α-quartz SiO2 in P3221, Tc on Si's site, charge +2, spin 1/2, about C2 symmetry, nucleus: O with 1 Si at 1.73 Å and 1 Tc at 1.75 Å, 1.75 Å from the atom with the most spin, mean of 2 alike / DD-PBE0 on HSE06 geometries / isotropic ¹⁷O hyperfine constant A_iso -6.46 MHz / uniaxial hyperfine constant b of the oxygen-17 nucleus (A∥ = a + 2b) -15.1 MHz / ¹⁷O quadrupole coupling constant -4.42 MHz / atomic spin population (Voronoi partitioning) 0.055 electrons
amorphous In-Ga-Zn-O (In:Ga:Zn = 5:1:6), O atom (bonded to 1 In and 3 Zn; 3.32 Å from the defect) at an O vacancy (charge 0; the missing O was bonded to 1 In, 1 Ga and 1 Zn; nearest metals Ga at 1.5 Å, Zn at 1.7 Å, In at 2.4 Å, Zn at 3.2 Å and In at 3.7 Å) / LAK on r²SCAN geometries (remark: such values missed their lab check; a learned potential made the glass) / ¹⁷O C_Q 1.25 MHz
gaseous Ni(acac)2, name: bis(acetylacetonato)nickel / ωB97X-D3(BJ) (remark: a ground state's spin is unsure) / central atom–ligand distance d(Ni–O) 1.872 Å / minimum O-Ni-O angle 86 ° / largest ∠O–Ni–O 180 °
gas-phase electron-impact dissociative ionization MoOF3 + e⁻ → O⁺ + MoF3 + 2e⁻ / CCSD(T)//ωB97X-D3(BJ) (remark: not checked against measurements; some of this molecule's thresholds have a large triples correction) / minimum energy thermochemically required for the reaction at 0 K 19.56 eV